With HSE06 on r2SCAN+rVV10 geometries, we obtain for an unsupported (001) nanosheet comprising 6 cationic layers of m-ZrO2 (P21/c) (H2O adsorbed on both faces, 3 per 27 Å² on each) (remark: not checked against measurements; sensitive to the arrangement of H; the k-mesh can miss a band edge) a mean ionization potential (IP) of the top and bottom surfaces of 6.93 eV and an EA (average of both surfaces) of 1.49 eV.